Compound	Space group	System	Theory	Result
Li$_{2}$BaSi	P6$_{3}$/mmc	-	HSEsol	computed band gap 0.0 eV
HfSi3C4	P-43m	Imm2 order with 50% unlike pairs	PET-OMat-S (machine-learned potential)	shear modulus (Hill average) 82.73 GPa; Young's modulus (Hill average) 215.8 GPa; highest zone-centre vibration of the computed cell 815.2 cm⁻¹; energy relative to the Amm2 order 7.890 meV/atom; Poisson's ratio (Hill average) 0.304; longitudinal speed of sound in a polycrystal 7.361 km/s